{"formula": "GaAlSb2", "sg": "R3m", "case": "Sb vacancy, site 3a at 0 0 0.63", "xc": "r²SCAN+rVV10 with HSE06 band edges", "number of unpaired electrons in the +1 charge state": 0.00, "number of unpaired electrons in the -1 charge state": 0.00, "number of unpaired electrons in the -2 charge state": 1, "number of unpaired electrons in the -3 charge state": 0.00}
{"formula": "Ga5As3S3", "sg": "Pmm2", "case": "As vacancy, 1c position, (x, y, z) = (0.5, 0, 0.26), growth chemical potentials minimizing the defect's E_form", "xc": "r²SCAN with HSE06 band edges", "remark": "further charges may be stable", "defect formation energy at mid-gap [eV]": 2.56}
{"formula": "Ti3O2", "sg": "R-3c", "case": "(10-11) facet, terminated by Ti over O, Ti and O", "xc": "r²SCAN", "azimuthally averaged tensile surface stress [N/m]": 0.9}
{"formula": "AuK5P2", "sg": "P63/mmc", "case": "(10-10) facet, terminated by half a layer of K over K3AuP2", "xc": "r²SCAN+rVV10", "unoccupied surface-state position below the conduction band edge [eV]": 0.21, "azimuthally averaged tensile surface stress [N/m]": 0.7}
{"formula": "AlYSr2Te5", "sg": "Cmc21", "case": "Mg on the Al site, under the most favorable growth conditions for the defect", "xc": "r²SCAN+rVV10 with HSE06 band edges", "energy of formation for net charge +1 with the electron chemical potential at the VBM [eV]": 0.66, "energy of formation for net charge 0 with the electron chemical potential at the VBM [eV]": 0.83, "energy of formation for net charge -1 with the electron chemical potential at the VBM [eV]": 1.00}
{"formula": "C17H10AgF5N4O2", "sg": "P-1", "case": "S on the F site, Wyckoff site 2i, x = 0.39, y = 0.67, z = 0.2", "xc": "r²SCAN+rVV10 with HSE06 band edges", "(+1/0) defect level above the top of the valence band [eV]": 0.24, "(+1/0) defect level below the bottom of the conduction band [eV]": 2.58, "(0/-1) defect level above the top of the valence band [eV]": 1.76, "(0/-1) defect level below the bottom of the conduction band [eV]": 1.06}
{"formula": "4H-carborundum", "case": "B–O complex (B_C–O_C)", "xc": "HSE", "(+1/0) defect level above the top of the valence band [eV]": 2.48, "(+1/0) defect level below the bottom of the conduction band [eV]": 0.66, "(0/-1) defect level above the top of the valence band [eV]": 2.62, "(0/-1) defect level below the bottom of the conduction band [eV]": 0.52}
{"formula": "Zr2CO", "sg": "R-3m", "case": "(10-11) surface, ending in half a plane of O over Zr", "xc": "r²SCAN", "surface energy per unit area [J/m^2]": 2.05}
{"formula": "CuPt-ordered Ga0.5Al0.5As", "sg": "R3m", "case": "Mn on the Ga site", "xc": "r²SCAN with HSE06 band edges", "remark": "further charges may be stable", "(0/-1) defect level above the top of the valence band [eV]": 0.36, "(0/-1) defect level below the bottom of the conduction band [eV]": 1.36}
{"formula": "filled Re3B-type V3PN", "case": "(100) facet, terminated by V3PN over V3PN", "xc": "r²SCAN", "E_vac − EF [eV]": 3.91}
{"formula": "anosovite-type tritantalum pentanitride", "case": "native Ta interstitial", "xc": "HSE", "ZPL energy for hole capture by the +4 charge state [eV]": 1.58, "reorganisation energy λ for hole capture by a centre of charge +4 [eV]": 0.46, "luminescence peak if a centre of charge +4 captures a hole radiatively [eV]": 1.12, "emission FWHM at 300 K for hole capture in charge state +4 [eV]": 0.44}
{"formula": "orthorhombic perovskite yttrium orthoscandate", "case": "F on the O site, 4c position, (x, y, z) = (0.44, 0.25, 0.63), growth chemical potentials minimizing the defect's E_form", "xc": "r²SCAN with HSE06 band edges", "remark": "further charges may be stable", "energy of formation for net charge +1 with the electron chemical potential at the VBM [eV]": -4.18, "energy of formation for net charge 0 with the electron chemical potential at the VBM [eV]": 1.43}
{"formula": "Ru3LaSi2", "sg": "P6/mmm", "case": "(10-10) facet, terminated by LaRu over Si", "xc": "r²SCAN", "E_vac − EF [eV]": 3.47}
{"formula": "Pb3GeO5", "sg": "P21", "case": "H interstitial defect", "xc": "DD-RSH-CAM", "(+1/-1) defect level above the top of the valence band [eV]": 3.34, "(+1/-1) defect level below the bottom of the conduction band [eV]": 0.62}
{"formula": "hexagonal gallium(III) nitride", "case": "vacancy–H complex (V_N–H_i)", "xc": "HSE", "remark": "the atom fills the vacancy", "metastable (+2/+1) defect level above the top of the valence band [eV]": 2.51, "metastable (+2/+1) defect level below the bottom of the conduction band [eV]": 0.68}
{"formula": "InMg2AgTe4", "sg": "I-42m", "case": "(001) facet, terminated by half a layer of Mg over 2 Te, from the bulk band edges", "xc": "HSE", "electron affinity [eV]": 4.62}